Computed values

When PtPdNi2Ge4 (Pm) (+0.75% biaxial strain in the (001) plane) is calculated with DFT (PBEsol), the density of states N(E) averaged over approximately EF ± 0.2 eV is 0.301 states/eV per atom, the ΔE vs. the undeformed cell is 0.997 meV/atom and the direction-averaged in-plane stress σip (positive for tension) is 1.514 GPa.

We ran DFT-LDA on MoSSe3Ti (P3m1) (in the unit cell of WMoSSe3) (remark: doubtful) and found that its density of states N(E) averaged over approximately EF ± 0.2 eV is 0.297 states/eV per atom.

When O4TiW (Cmmm) is calculated with r2SCAN meta-GGA, the density of states N(E) averaged over approximately EF ± 0.2 eV is 0.610 states/eV per atom.

We ran DFT (PBEsol) on Na6ZnSn2 (C2/m) (+1.2% biaxial strain in the (010) plane) and found that its density of states N(E) averaged over approximately EF ± 0.2 eV is 0.122 states/eV per atom, its ΔE vs. the undeformed cell is 0.785 meV/atom and its direction-averaged in-plane stress σip (positive for tension) is 0.449 GPa.

We ran AM05 on MoSi6VW (Fmm2) (+6.75% [100]/[010] shear strain) and found that its density of states N(E) averaged over approximately EF ± 0.2 eV is 0.345 states/eV per atom.

We ran DFT (PBE) on C2VW (Pmm2) and found that its density of states N(E) averaged over approximately EF ± 0.2 eV is 0.751 states/eV per atom and its Fermi-surface average of vF is 2.899 10⁵ m/s.

We ran DFT (PBEsol) on As4In5N (R3m) and found that its density of states N(E) averaged over approximately EF ± 0.2 eV is 0.097 states/eV per atom.

When NbMo3N4 (P-6m2) (+2% biaxial strain in the (10-10) plane) is calculated with DFT (PBEsol), the density of states N(E) averaged over approximately EF ± 0.2 eV is 0.357 states/eV per atom, the ΔE vs. the undeformed cell is 18.30 meV/atom and the direction-averaged in-plane stress σip (positive for tension) is 14.49 GPa.

We ran DFT (PBE) on TiP (P63/mmc) (on the lattice of TiAs) and found that its density of states N(E) averaged over approximately EF ± 0.2 eV is 0.489 states/eV per atom.

When AsKSn (P63/mmc) (in the unit cell of KZnAs) is calculated with DFT (PBEsol) (remark: doubtful), the density of states N(E) averaged over approximately EF ± 0.2 eV is 0.537 states/eV per atom.

We ran DFT-LDA on Ga4PSb3 (P-43m) (remark: doubtful) and found that its density of states N(E) averaged over approximately EF ± 0.2 eV is 0.024 states/eV per atom.

When Cd2O3Sr (Cmmm) is calculated with revPBE (remark: doubtful), the density of states N(E) averaged over approximately EF ± 0.2 eV is 0.046 states/eV per atom.

We ran DFT (PBE) on GaNi3SbZn3 (Amm2) (pressure: 12 GPa) and found that its density of states N(E) averaged over approximately EF ± 0.2 eV is 0.368 states/eV per atom.

We ran DFT (PBEsol) on MoTi (Cmmm) and found that its density of states N(E) averaged over approximately EF ± 0.2 eV is 1.136 states/eV per atom and its Fermi-surface average of vF is 4.678 10⁵ m/s.

When B2 SbSn is calculated with DFT (PBEsol), the density of states N(E) averaged over approximately EF ± 0.2 eV is 0.586 states/eV per atom and the structural energy difference relative to the P6/mmm form is 38.54 meV/atom.

When HfN4Ti3 (Cmmm) (+2.25% [100]/[010] shear strain) is calculated with r2SCAN meta-GGA, the density of states N(E) averaged over approximately EF ± 0.2 eV is 0.406 states/eV per atom, the ΔE vs. the undeformed cell is 2.657 meV/atom and the shear stress is 3.698 GPa.